DFT results

| Compound | Symmetry | Theory | Result |
|---|---|---|---|
| Hf2NpBa3O9 | #164 | r2SCAN | computed band gap 1.72 eV |
| SnIn2ZnBa | #44 | r2SCAN | principal component of the electric field gradient at the barium site 2.45 ×10²¹ V/m²; electric field gradient asymmetry η at the barium nucleus 0.09; Ba quadrupolar coupling magnitude 14.0 MHz; frequency of the uppermost Ba NQR line 7.01 MHz; principal component of the electric field gradient at the zinc site -1.49 ×10²¹ V/m²; electric field gradient asymmetry η at the zinc nucleus 0.42 |
| GaNi5P2 | #71 | r2SCAN | ρλ along the worst axis 12.9 ×10⁻¹⁶ Ω m² |
| C24H24B2O6 | #2 | r2SCAN+rVV10 | b-axis hole mass mh,b 1.8 mₑ |
| HgLaRbTe3 | #63 | r2SCAN+rVV10 | cell volume per atom 37.0 Å³/atom |
| Ta4Nb5 | P-3m1 | r2SCAN | cell volume per atom 18.0 Å³/atom |
| UScCsS5 | #63 | r2SCAN+rVV10 | average QTAIM charge of Cs 0.82 e; average QTAIM charge of Sc 1.88 e; average QTAIM charge of U 2.09 e; average QTAIM charge of S -0.96 e |
| VCeI6 | #162 | r2SCAN+U+rVV10 | magnetic moment on the cerium atom 0.33 μB; magnetic moment on the vanadium atom 2.56 μB; magnetic moment on the iodine atom -0.03 μB |
| ThInRbCl6 | #163 | r2SCAN+rVV10 | enthalpy of formation -2.13 eV/atom |
| Mo3V | #225 | r2SCAN | σ_abs/V for a small spherical nanoparticle in water at λ = 400–700 nm 9.7 μm²/μm³; σ_abs/V for a small spherical nanoparticle in water at λ = 700–1350 nm 3.7 μm²/μm³ |
| CsBaPO4 | P21/m | r2SCAN | number of 5p electrons per cesium atom in filled states 6.0; VBM-referenced center of mass of the occupied Cs 5p partial DOS -6.56 eV; number of 5p electrons per barium atom in filled states 5.9; VBM-referenced center of mass of the occupied Ba 5p partial DOS -10.28 eV; number of 3p electrons per phosphorus atom in filled states 1.1; VBM-referenced center of mass of the occupied P 3p partial DOS -4.17 eV |
| Cu6Ba2P5 | #139 | r2SCAN | enthalpy of formation -0.52 eV/atom |